{"formula": "C14H16CoO9", "sg": "#2", "xc": "r2SCAN+rVV10", "electron density of states mass [m_e]": 9.9, "effective density of conduction states at 300 K [per cm³]": 7.8e+20, "distance to the next conduction band of its spin [eV]": 0.21, "hole density of states mass [m_e]": 12, "effective density of valence states at 300 K [per cm³]": 1e+21, "distance to the next valence band of its spin [eV]": 0.09}
{"formula": "TbUSe4", "sg": "#12", "xc": "r2SCAN+rVV10", "volume [Å³ per atom]": 29.9}